Ru(0001) (clean surface), reaction [C2H5O]* + Ru(dmbd)(CO)3 → [C2H5O]Ru(dmbd)(CO)2* + CO (Ru(dmbd)(CO)3 = tricarbonyl(2,3-dimethylbutadiene)ruthenium) at a full inhibitor layer of ethanol (bound by EtOH → C2H5O* + ½ H2; 5.7 per nm²), less one molecule per cell,, lateral cell area: 1.57 nm²
functional: optB88-vdW//r2SCAN+rVV10
remark: not checked against measurements
reaction energy before product desorption, relative to the separated reactants: -1.01 eV
overall reaction energy, separated reactants to separated products: 0.08 eV

*(CH₃)₃CNH + *O → *(CH₃)₃CN + *OH on Mo(110)
functional: optB88-vdW//rev-vdW-DF2
remark: not checked against measurements
reaction energy at infinite separation of the adsorbed species: -0.01 eV